DFT results

At the PBEsol on HSE06 geometries level, a pair made of F on the O site and B on the Si site in hafnium silicate (I4₁/amd, no. 141) (charge -1, spin 1/2, about Cs symmetry, nucleus: O with 1 B at 1.44 Å and 2 Hf at 2.13 to 2.24 Å, 1.44 Å from the atom with the most spin) (remark: this charge is never the stable one) shows an isotropic hyperfine interaction with the oxygen-17 nucleus of -40.2 MHz, a ¹⁷O anisotropic hfi parameter (A∥ − a)/2 of -5.30 MHz, a nuclear quadrupole coupling constant of ¹⁷O of -4.02 MHz and an atomic spin population (Voronoi partitioning) of 0.042 electrons.